Calculated properties

Compound & Space group & Case & Theory & Remark & Result \\
\hline
Ti2NbMg & P4/mmm & on the lattice of Ti2NbIn & WC & - & electronic DOS in a window of about ±0.2 eV centered on the Fermi energy 1.237 states/eV per atom; mean Fermi speed 2.706 10⁵ m/s \\
magnesium molybdenum chloride (MgMoCl$_6$) & R$\bar{3}$, rhombohedral & - & r2SCAN & - & transverse sound velocity v$_t$ of the polycrystalline aggregate 2.664 km/s; Θ$_D$ (elastic) 308.7 K \\
LaCoAl5 & P4/mmm & - & r2SCAN & - & lowest ω$_{opt}$(Γ) (< 0 if imaginary) 132.8 cm^-1 \\
Zn2Cd3Te5 & I-4m2 & - & PBEsol & - & average volume per atom 31.6 Å³/atom \\
zirconium arsenide (Zr$_2$As) & I4/mmm, tetragonal & - & PET-OMAD-S (machine-learned potential) & - & average volume per atom 19.2 Å³/atom \\
L11 PtCu & R-3m & - & r2SCAN+SOC & - & electronic DOS in a window of about ±0.2 eV centered on the Fermi energy 0.403 states/eV per atom; mean Fermi speed 7.183 10⁵ m/s \\
indium gallium phosphide (InGa$_6$P$_7$) & I$\bar{4}$m2, tetragonal & - & HSE06 & - & calculated band gap 2.20 eV \\
RbCdBiBr3Cl3 & P1 & - & PBEsol & doubtful & m$_h$* (harmonic average over directions) 3.748 mₑ \\
hafnium zirconium nitride (Hf$_3$ZrN) & Pm$\bar{3}$m, cubic & - & HSE06 & - & ΔH$_f$ -0.71 eV per atom \\
PbCs$_2$I$_2$At$_2$ & I4/mmm, tetragonal & P = 1.5 GPa & LDA & - & average volume per atom 46.7 Å³/atom \\
Y-Ti-Al compound YTi$_5$Al$_4$ & P4/mmm, tetragonal & - & r2SCAN & - & volumetric mass density 4.145 g/cm3; average nearest-neighbour interatomic distance 2.828 Å; a-axis lattice constant 2.864 Å; lattice parameter c 21.30 Å; average distance from the Ti site to its first coordination shell 2.835 Å \\
tantalum zirconium nitride (TaZrN$_2$) & Pmc2$_1$, orthorhombic & - & OFR2 & - & calculated band gap 0.00 eV \\
barium lanthanum gold arsenide (BaLaAu$_2$As$_2$) & P$\bar{3}$m1, trigonal & fixed BaLaNi$_2$As$_2$ cell & r2SCAN & - & intrinsic resistivity at 300 K 71.2 micro-ohm cm \\
Ta2W3Mn & R-3m & on the lattice of Ta2V3Mn & PBEsol & - & electronic DOS in a window of about ±0.2 eV centered on the Fermi energy 1.175 states/eV per atom \\
ordered Si$_{0.25}$Ge$_{0.75}$O$_2$ & C2/m, monoclinic & - & PBEsol & without LO-TO splitting & maximum zone-center phonon frequency (no LO-TO splitting) 843 cm^-1 \\
Li-Ca-Ru-Ga compound LiCaRuGa$_3$ & R3m, rhombohedral & (0001)-plane biaxial strain: +0.75% & PBEsol & - & lowest ω$_{opt}$(Γ) (< 0 if imaginary) 106.5 cm^-1 \\